First-principles data

trigonal Pt3TaSe8 in P-3m1, trigonal, neutral Se monovacancy (V_Se) (site 2 of 4), 36-atom host supercell, chemical potentials taken from the elemental phases by r2SCAN+D3(BJ)-ATM -> formation energy E_f 1.99 eV
cubic CdCu4Yb in F-43m, cubic, neutral Yb-on-Cd antisite (Yb_Cd), 24-atom host supercell, chemical potentials taken from the elemental phases by SevenNet-l3i5 (machine-learned potential) -> formation energy E_f -0.17 eV